| compound | symmetry | case | functional | remark | result | measured |
|---|---|---|---|---|---|---|
| rocksalt SnTe | Fm-3m, #225 | - | BEEF-vdW | - | bulk modulus 37 GPa | bulk modulus = 43.5 GPa (cubic, 300 K) |
| ZrMo2O8 | P-3m1 | - | r²SCAN+D3(BJ) | - | formation energy per atom -2.57 eV per atom | - |
| Pt9Sc2Y | P4/mmm, #123 | V_Sc^×, 24-atom cell, μi = μi(pure element) | HSE | doubtful: it includes the strain energy of another functional's geometry | E_f 6.14 eV | - |
| P2SbSn4 | R-3m, #166 | (10-11) surface plane, d_slab = 10.5 Å | SG4 | - | workfunction 4.43 eV | - |
| Sc2ZnVO6 | P1 | F substituting for O (site 3 of 6), 1 in 18 | vdW-DF-C09 | doubtful: it includes the strain energy of another functional's geometry | ΔE_sub -0.15 eV | - |
| LiNbO3-type ZnGeO3 | R3c | As substituting for Zn, 1 in 8 | HSE | - | computed widest gap in the density of states around EF 2.069 eV; computed occupied-unoccupied gap 0.000 eV | - |
| Pt2Si | P31m, #157 | Nb_Pt (4-fold site), substituted fraction x = 1/18 | BLYP | doubtful: it includes the strain energy of another functional's geometry | ΔE_sub 0.74 eV | - |
| CaGe3Zn4 | P4/mmm, #123 | O_i^×, supercell size: 32 atoms | GGA-PBEsol | doubtful | DOS within ~0.4 eV of EF 0.215 states/eV per atom | - |
| Ba2O9SrTi3 | Cmm2, #35 | V_O^× (site 4 of 4), 30-atom cell, μi = μi(pure element) | GGA-PBEsol | - | E_f 5.36 eV | - |
| SrTe3 | P-421m, #113 | - | r²SCAN+rVV10 | - | computed Eg 0.83 eV | - |
| ordered Sc1.5Al0.5N | P63/mmc, #194 | V_Al^×, supercell size: 48 atoms | OFR2 | - | DOS within ~0.4 eV of EF 0.363 states/eV per atom | - |
| CaMgO8Sc4 | R3m, #160 | V_Sc^× (6-fold site), 28-atom cell, μi = μi(pure element) | HSE | doubtful | E_f 13.27 eV | - |
| Ge3Pd2SiTi4 | Amm2, #38 | - | optB88-vdW | doubtful: it includes the strain energy of another functional's geometry | formation energy per atom -0.55 eV per atom | - |
| As2CoRhSr | I-4m2, #119 | (1 0 0) surface plane, d_slab = 7.8 Å | r²SCAN | doubtful: it includes the strain energy of another functional's geometry | surface energy 0.92 J/m^2 | - |
| La2Pd3AgP4 | P-4m2 | - | GGA-PBEsol | - | DOS within ~0.4 eV of EF 0.342 states/eV per atom; arithmetic mean of the Voigt and Reuss shear moduli 50.32 GPa; aggregate Young's modulus Y (VRH) 133.8 GPa; elastic stiffness constant C11 192.3 GPa; elastic stiffness constant C12 95.82 GPa; elastic stiffness constant C13 100.3 GPa | - |
| Au5CaGaGe | Imm2, #44 | - | r²SCAN | - | theoretical density 12.28 g/cc; avg. NN distance rNN 2.596 Å; unit-cell edge length a 4.140 Å; b 7.326 Å; lattice parameter c 10.41 Å; mean nearest-neighbour (NN) distance of gallium for a coordination number of 7 2.662 Å | - |